Simulation summary

According to DFT-HSE06, Ba2Pb in Pnma has a formation enthalpy of -0.68 eV atom⁻¹. Measurements on it find a formation enthalpy of -201 kJ/mol.
According to DFT-r2SCAN, BeCo2Ti in No. 225 has a formation enthalpy of -0.35 eV atom⁻¹.